Calculated properties

Formula & Symmetry & System & Theory & Result \\
\hline
C49 hafnium disilicide & Cmcm, no. 63 & - & r²SCAN & density of states within about 0.4 eV of the Fermi level 0.253 states/eV per atom \\
Rh$_{9}$Sc$_{2}$Ta & P4/mmm, no. 123 & neutral rhodium-site vacancy (site 1 of 4), supercell of 48 atoms & PBEsol & density of states within about 0.4 eV of the Fermi level 0.928 states/eV per atom \\
Co$_{5}$Ni$_{2}$Ru$_{3}$ & Amm2, no. 38 & - & PBEsol & density of states within about 0.4 eV of the Fermi level 1.412 states/eV per atom; spin polarisation near the Fermi level -18.36 %; largest spin moment on one atom 1.512 μB; energy of mixing from NiRu4 and NiCo4 in the I4/mmm structure 59.14 meV/atom \\
OY$_{3}$Zr & R$\bar{3}$m, no. 166 & tungsten substituting for zirconium, 1 out of 7 & r2SCAN+D3(BJ)-ATM & density of states within about 0.4 eV of the Fermi level 1.082 states/eV per atom \\
Magnéli phase O$_{9}$Ti$_{5}$ & - & zirconium substituting for titanium (site 6 of 6), 1 out of 10 & MGGAC & density of states within about 0.4 eV of the Fermi level 0.364 states/eV per atom; spin polarisation near the Fermi level 74.08 %; net spin moment of the cell 3.996 μB; largest spin moment on one atom 0.461 μB \\
1T-palladium ditelluride & - & cadmium substituting for palladium, dopant: Cd, 16.7% & HSE06 & density of states within about 0.4 eV of the Fermi level 0.368 states/eV per atom \\
Cu$_{2}$MgSi$_{2}$Sr & P$\bar{3}$m1, no. 164 & neutral antisite copper on the silicon sublattice, supercell of 24 atoms & HISS & density of states within about 0.4 eV of the Fermi level 0.322 states/eV per atom \\
CaCu$_{2}$Mg$_{2}$ & I4/mmm, no. 139 & neutral native copper interstitial, supercell of 25 atoms & OFR2 & density of states within about 0.4 eV of the Fermi level 0.463 states/eV per atom \\
Ba2RuSnO6 & Fm-3m & - & PBEsol & density of states within about 0.4 eV of the Fermi level 0.384 states/eV per atom; spin polarisation near the Fermi level -70.93 %; largest spin moment on one atom 1.204 μB \\
Ge$_{2}$La$_{2}$Pd & C2/m, no. 12 & neutral hydrogen interstitial, supercell of 30 atoms & EV93 & density of states within about 0.4 eV of the Fermi level 0.564 states/eV per atom \\
MgMnAu14 & P4/mmm & neutral H interstitial, 32-atom cell & PBEsol & density of states within about 0.4 eV of the Fermi level 0.339 states/eV per atom; spin polarisation near the Fermi level -17.13 %; net spin moment of the cell 8.828 μB; largest spin moment on one atom 4.158 μB \\
PS$_{4}$Sc$_{4}$ & I4/m, no. 87 & neutral scandium-site vacancy, supercell of 36 atoms & LDA & density of states within about 0.4 eV of the Fermi level 0.203 states/eV per atom \\